First-principles data

YAlN2 in P3m1 by MS2 (remark: doubtful: it includes the strain energy of another functional's geometry) -> E_f -1.32 eV/atom
MgZn3Te4 in P3m1 by SCAN (remark: doubtful: it includes the strain energy of another functional's geometry) -> E_f -0.58 eV/atom